| Compound | Symmetry | Case | Method | Remark | Result |
|---|---|---|---|---|---|
| silicon | - | N(Si)-O(i) complex, M_tot = 0 μ_B at q = +1, M_tot = 1 μ_B at q = 0 | DD-r2SCAN | such values missed their lab check | vertical transition energy for radiative electron capture, initial charge state +1 0.36 eV; vertical absorption energy for exciting a valence band electron to the defect at charge +1 0.78 eV |
| gallium arsenide | - | Au(Ga), M_tot = 2 μ_B at q = 0, M_tot = 1 μ_B at q = -1 | DFT (r2SCAN) | the spin is unsure; such energies were too low in their lab check | vertical transition energy for radiative electron capture, initial charge state 0 0.55 eV; vertical absorption energy for exciting an electron from the defect at charge -1 to the conduction band 0.72 eV; vertical emission energy for recombination of a valence band hole with the defect in charge state -1 0.23 eV; vertical absorption energy for exciting a valence band electron to the defect at charge 0 0.41 eV |
| carbon | #227 | B(C)-V(C) complex, M_tot = 2 μ_B at q = -1, M_tot = 1 μ_B at q = -2 | hybrid DFT (HSE06) | the pair isn't bound at some charges; such energies were too low in their lab check | vertical transition energy for radiative electron capture, initial charge state -1 0.82 eV; vertical absorption energy for exciting an electron from the defect at charge -2 to the conduction band 1.18 eV; vertical emission energy for recombination of a valence band hole with the defect in charge state -2 4.12 eV; vertical absorption energy for exciting a valence band electron to the defect at charge -1 4.47 eV |
| gallium phosphide | - | Pt(Ga), M_tot = 1 μ_B at q = 0, M_tot = 0 μ_B at q = -1 | hybrid DFT (HSE06) | the spin is unsure; a lower electronic state was found; such energies were too low in their lab check | vertical transition energy for radiative electron capture, initial charge state 0 1.17 eV; vertical absorption energy for exciting an electron from the defect at charge -1 to the conduction band 1.58 eV; vertical emission energy for recombination of a valence band hole with the defect in charge state -1 0.68 eV; vertical absorption energy for exciting a valence band electron to the defect at charge 0 1.09 eV |
| monoclinic HfO2 | P21/c | N on O's site next to a vacancy of O, on the O site with 3 Hf neighbours at a mean 2.08 Å and the O site with 3 Hf neighbours at a mean 2.08 Å, net spin 0 μB at charge +3 and 1 μB at charge +2, in a metastable form at charge +2 | hybrid DFT (HSE06) | one charge is never the lowest (negative U); the host also self-traps holes; such energies were too low in their lab check | vertical emission energy for recombination of a valence band hole with the defect in charge state +2 2.50 eV; vertical absorption energy for exciting a valence band electron to the defect at charge +3 4.92 eV |
| aluminum nitride | - | As(N), M_tot = 1 μ_B at q = +3, M_tot = 2 μ_B at q = +2 | HISS | the spin is unsure; a lower electronic state was found; such values missed their lab check | vertical transition energy for radiative electron capture, initial charge state +3 2.90 eV; vertical absorption energy for exciting a valence band electron to the defect at charge +3 3.71 eV |